DFT results

* V2N (P-31m), Pt on N's site, the lowest of the inequivalent sites: PBEsol on r²SCAN geometries (remark: not checked against measurements) solution energy (against bulk Pt and N2) 6.76 eV
* NiSi (Pnma), K on Ni's site: r²SCAN (remark: not checked against measurements) solution energy (against bulk K and bulk Ni) 7.32 eV
* TaN (P$\bar{6}$m2), Mg in an interstitial position (Mg$_\text{i}$): RPBE on r²SCAN geometries (remark: not checked against measurements) solution energy (against bulk Mg) 9.95 eV
* RhSi (Pnma), Zr on Rh's site: r²SCAN (remark: not checked against measurements; may not be converged with the cell's size) solution energy (against bulk Zr and bulk Rh) 1.73 eV
* WN (Pm$\bar{3}$m), Os atom occupying a W lattice site (Os$_\text{W}$), rich limits set by the pure elements or spontaneous vacancies, ignoring other compounds: PBEsol on r²SCAN geometries (remark: not checked against measurements) solution energy (W-rich, Os from bulk Os) 1.75 eV, solution energy (N-rich, Os from bulk Os) 0.66 eV